LDA (VWN) gives a slab cut parallel to the (110) plane of MnSb4 (about 8 Å thick) a density of states within about 0.2 eV of the Fermi level of 0.595 states/eV per atom, a spin polarisation near the Fermi level of 4.32 % and a largest spin moment on one atom of 3.317 μB.

PBE predicts that CrFeTe2 [Imm2, no. 44] has a density of states within about 0.2 eV of the Fermi level of 0.823 states/eV per atom, a spin polarisation near the Fermi level of -29.02 % and a largest spin moment on one atom of 3.082 μB.

PBE predicts that a (10-10) film of WN (about 8 Å thick, with Ta for the outermost W) has a density of states within about 0.2 eV of the Fermi level of 0.668 states/eV per atom.

WC gives the (11-20) BiCu surface [P63/mmc, no. 194] (6.6 Å film) (remark: doubtful) a density of states within about 0.2 eV of the Fermi level of 0.563 states/eV per atom.